GGA-PBEsol gives InPS₃Se in P1 a static dielectric constant ε0 of 10.1. GGA-PBEsol gives YSiGeTaO₈ in I4̄m2 a static dielectric constant ε0 of 13.7. GGA-PBEsol gives Al₄InAs₃Sb₂ in C2 (remark: doubtful) a static dielectric constant ε0 of 13.7. GGA-PBEsol predicts that CuMgP in F4̄3m (remark: doubtful) has a static dielectric constant ε0 of 18.6.